Y2Pt4ZnGa3 in P-4m2, #115 | GGA-PBEsol | mean atomic volume 17.9 Å³/atom